Calculated properties

Task: estimate the PBEsol (partly with r2SCAN force constants) + T-matrix and Boltzmann transport result for As at an interstitial site in 4H-CSi (4H phase at 300 K, 1 × 10^20 cm^-3 of defects with charge +5, in the relaxation time approximation, ignoring scattering by free carriers) (remark: the same calculation in r2SCAN missed its lab check on dopants that give free carriers; the defect's scattering is probably a little low; from a small supercell, whose images affect the defect strongly).
Answer: frequency below which phonons contribute 50% of κ_L 2.3 THz and Λ_ph at 50% cumulative κ_ph 1600 nm

Task: estimate the PBEsol (partly with r2SCAN force constants) + T-matrix and Boltzmann transport result for Pd incorporated on the Mg sublattice in MgO in Fm-3m (charge state 0, 2 unpaired spins, defect concentration 1e20 cm⁻³, at 300 K in the relaxation time approximation) (remark: the same calculation in r2SCAN missed its lab check; leaves out scattering by the defect's spin or reorientation).
Answer: frequency below which phonons contribute 50% of κ_L 6.8 THz and Λ_ph at 50% cumulative κ_ph 22 nm

Q: What does r2SCAN + T-matrix and Boltzmann transport give for H on Sb's site in zinc-blende GaSb in F-43m (neutral, H relaxed off the site, like an interstitial beside a vacancy, 1e20 defects/cm³, 300 K, relaxation-time approximation) (remark: this method missed its lab check; rough, as an atom is too loosely held to be harmonic)?
A: The frequency below which phonons contribute 50% of κ_L is 0.79 THz and the Λ_ph at 50% cumulative κ_ph is 180 nm.

Q: What does HSE06 (partly with r2SCAN force constants) + T-matrix and Boltzmann transport give for Cu incorporated on the Ga sublattice in corundum-type Ga2O3 (charge state 0, 2 unpaired spins, defect concentration 1e20 cm⁻³, at 300 K in the relaxation time approximation) (remark: the same calculation in r2SCAN missed its lab check; leaves out scattering by the defect's spin or reorientation)?
A: The frequency below which phonons contribute 50% of κ_L is 2.6 THz and the Λ_ph at 50% cumulative κ_ph is 60 nm.

Task: estimate the PBEsol (partly with r2SCAN force constants) + T-matrix and Boltzmann transport result for Cu at an interstitial site in cubic diamond (C) (q = -2, 1 unpaired spin, defect density 1e20 cm⁻³, RTA at 300 K without phonon-carrier scattering) (remark: the same calculation in r2SCAN missed its lab check on dopants that give free carriers; leaves out scattering by the defect's spin or reorientation; from a small supercell, whose images affect the defect strongly).
Answer: frequency below which phonons contribute 50% of κ_L 10 THz and Λ_ph at 50% cumulative κ_ph 87 nm

Q: What does HSE06 (partly with r2SCAN force constants) + T-matrix and Boltzmann transport give for C incorporated on the O sublattice in rutile GeO2 in P4_2/mnm (q = -1, 1 unpaired spin, defect density 1e20 cm⁻³, RTA at 300 K without phonon-carrier scattering) (remark: the same calculation in r2SCAN missed its lab check on dopants that give free carriers; the defect's scattering is probably a little low; leaves out scattering by the defect's spin or reorientation)?
A: The frequency below which phonons contribute 50% of κ_L is 3.9 THz and the Λ_ph at 50% cumulative κ_ph is 73 nm.

Task: estimate the HSE06 (partly with r2SCAN force constants) + T-matrix and Boltzmann transport result for Cr incorporated on the Al sublattice in 2H-AlN (charge state -1, 4 unpaired electrons, free-carrier scattering neglected, defect concentration 1 × 10²⁰ cm⁻³, T = 300 K, RTA) (remark: the same calculation in r2SCAN missed its lab check on dopants that give free carriers; the defect's scattering is probably a little low; leaves out scattering by the defect's spin or reorientation).
Answer: frequency below which phonons contribute 50% of κ_L 4.2 THz and Λ_ph at 50% cumulative κ_ph 120 nm

Task: estimate the HSE06 (partly with r2SCAN force constants) + T-matrix and Boltzmann transport result for F at an interstitial site in α-Al2O3 in R-3c (+1 charge state, 1 × 10²⁰ defects per cm³, at 300 K within the relaxation time approximation, excluding scattering by free carriers) (remark: the same calculation in r2SCAN missed its lab check on dopants that give free carriers; the defect's scattering is probably a little low; may not be converged in the phonon mesh).
Answer: frequency below which phonons contribute 50% of κ_L 4.5 THz and Λ_ph at 50% cumulative κ_ph 41 nm

Task: estimate the r2SCAN + T-matrix and Boltzmann transport result for Au at an interstitial site in β-N4Si3 in P6_3/m (+1 charge state, 1 × 10²⁰ defects per cm³, at 300 K within the relaxation time approximation, excluding scattering by free carriers) (remark: this method missed its lab check on dopants that give free carriers; the defect's scattering is probably a little low; this method makes the pure crystal's conductivity far too high).
Answer: frequency below which phonons contribute 50% of κ_L 6.5 THz and Λ_ph at 50% cumulative κ_ph 100 nm

Q: What does HSE06 (partly with r2SCAN force constants) + T-matrix and Boltzmann transport give for Ni at an interstitial site in zinc-blende InP (q = +1, 1 unpaired spin, defect density 1e20 cm⁻³, RTA at 300 K without phonon-carrier scattering) (remark: the same calculation in r2SCAN missed its lab check on dopants that give free carriers; the defect's scattering is probably a little low; leaves out scattering by the defect's spin or reorientation; from a small supercell, whose images affect the defect strongly)?
A: The frequency below which phonons contribute 50% of κ_L is 1.1 THz and the Λ_ph at 50% cumulative κ_ph is 460 nm.

Q: What does PBEsol (partly with r2SCAN force constants) + T-matrix and Boltzmann transport give for K at a substitutional site in c-Si (charge state 0, 1 unpaired spin, K displaced from the lattice site, defect density 1e20 cm⁻³, RTA at 300 K) (remark: the same calculation in r2SCAN missed its lab check; leaves out scattering by the defect's spin or reorientation; from a small supercell, whose images affect the defect strongly; rough, as an atom is too loosely held to be harmonic; rough, as it relaxed to another structure than r2SCAN's; that move may be an artifact of one k-point; sensitive to a small gap between the defect's levels)?
A: The frequency below which phonons contribute 50% of κ_L is 1.0 THz and the Λ_ph at 50% cumulative κ_ph is 1200 nm.

Task: estimate the HSE06 (partly with r2SCAN force constants) + T-matrix and Boltzmann transport result for Ti at an interstitial site in BN in F-43m (1e20 neutral defects per cm³ at 300 K, in the relaxation time approximation) (remark: the same calculation in r2SCAN missed its lab check; from a small supercell, whose images affect the defect strongly).
Answer: frequency below which phonons contribute 50% of κ_L 4.8 THz and Λ_ph at 50% cumulative κ_ph 650 nm

Task: estimate the HSE06 (partly with r2SCAN force constants) + T-matrix and Boltzmann transport result for P incorporated on the O sublattice in cassiterite (O2Sn) (1E20 defects/cm3 of charge +3, P shifted off its lattice site (interstitial-like, adjacent vacancy), no phonon scattering by carriers, single-mode RTA, 300 K) (remark: the same calculation in r2SCAN missed its lab check on dopants that give free carriers; the defect's scattering is probably a little low).
Answer: frequency below which phonons contribute 50% of κ_L 2.4 THz and Λ_ph at 50% cumulative κ_ph 30 nm

Task: estimate the PBEsol (partly with r2SCAN force constants) + T-matrix and Boltzmann transport result for B incorporated on the As sublattice in B3 AlAs (charge state 0, 2 unpaired spins, defect concentration 1e20 cm⁻³, at 300 K in the relaxation time approximation) (remark: the same calculation in r2SCAN missed its lab check; leaves out scattering by the defect's spin or reorientation; rough, as its electronic state depends on the k-points; sensitive to a small gap between the defect's levels).
Answer: frequency below which phonons contribute 50% of κ_L 1.4 THz and Λ_ph at 50% cumulative κ_ph 280 nm

Task: estimate the PBEsol (partly with r2SCAN force constants) + T-matrix and Boltzmann transport result for Au incorporated on the In sublattice in GaInO4Zn in R3m (chemically ordered cell with 1 × 10²⁰ neutral defects per cm³, at 300 K within the relaxation time approximation) (remark: the same calculation in r2SCAN missed its lab check; the real, disordered material conducts heat much less well).
Answer: frequency below which phonons contribute 50% of κ_L 1.5 THz and Λ_ph at 50% cumulative κ_ph 210 nm

Task: estimate the HSE06 (partly with r2SCAN force constants) + T-matrix and Boltzmann transport result for C at an interstitial site in zinc-blende GeSi in F-43m (ordered cell, 1 × 10²⁰ defects per cm³, each with charge +1 and 1 unpaired spin, no phonon scattering by free carriers, BTE-RTA at 300 K) (remark: the same calculation in r2SCAN missed its lab check on dopants that give free carriers; leaves out scattering by the defect's spin or reorientation; from a small supercell, whose images affect the defect strongly; the real, disordered material conducts heat much less well).
Answer: frequency below which phonons contribute 50% of κ_L 1.4 THz and Λ_ph at 50% cumulative κ_ph 790 nm